DFT results

r2SCAN+D3(BJ) predicts that SnTi4S7Se3 (space group P3m1) (lattice fixed to that of Hf4SnS7Se3) has an average nearest-neighbor distance of 2.519 Å and an average Ti-site bond length (6 nearest neighbors) of 2.509 Å.
r2SCAN meta-GGA predicts that ordered BaSn0.75Ge2.25 (space group Cm) (uniaxial ε_[001] = +1.6%, ε⊥ = 0) has an average nearest-neighbor distance of 2.829 Å, a shortest Ba–neighbor distance in the first coordination shell of 3.390 Å and a distance from barium to the furthest atom in its first coordination sphere of 4.353 Å.